ωB97M-V//ωB97X-D3(BJ) gives the gas-phase dissociative electron attachment e⁻ + SeBr(NH2) → Se(NH2) + Br⁻ (remark: not checked against measurements) a thermochemical threshold at 0 K of -1.24 eV. ωB97M-V//ωB97X-D3(BJ) gives the gas-phase dissociative electron attachment e⁻ + CBr3I → CBr2I + Br⁻ (remark: not checked against measurements) a thermochemical threshold at 0 K of -1.03 eV. PBE0-D3(BJ)//ωB97X-D3(BJ) gives the gas-phase dissociative electron attachment e⁻ + IrCp(CO)2 → Ir(CO)2⁻ + Cp (remark: not checked against measurements) a thermochemical threshold at 0 K of 2.09 eV. PBE0-D3(BJ)//ωB97X-D3(BJ) gives the gas-phase dissociative ionization e⁻ + c-C5HF7 → C5HF6⁺ (SMILES F[C]1C(F)=CC(F)(F)C1(F)F) + F + 2 e⁻ (parent molecule: 1,3,3,4,4,5,5-heptafluorocyclopentene) a thermochemical threshold at 0 K of 13.18 eV. CCSD(T)//ωB97X-D3(BJ) predicts that the ZnBr⁻ + H dissociation channel of electron attachment to an isolated ZnHBr molecule (remark: not checked against measurements) has a thermochemical threshold at 0 K of 1.13 eV. r²SCAN-D4//ωB97X-D3(BJ) gives dissociative electron ionisation of an isolated MoO2Cl2 molecule giving neutral MoO2Cl, Cl⁺ and 2 outgoing electrons (remark: not checked against measurements) a thermochemical threshold at 0 K of 17.41 eV. r²SCAN-D4//ωB97X-D3(BJ) predicts that the gas-phase dissociative electron attachment e⁻ + Si(allyl)Cl3 → SiCl3 + allyl⁻ (remark: not checked against measurements) has a thermochemical threshold at 0 K of 2.55 eV. PBE0-D3(BJ)//ωB97X-D3(BJ) gives the gas-phase dissociative electron attachment e⁻ + InH2Et → InH2 + C2H5⁻ (remark: not checked against measurements) a thermochemical threshold at 0 K of 2.77 eV.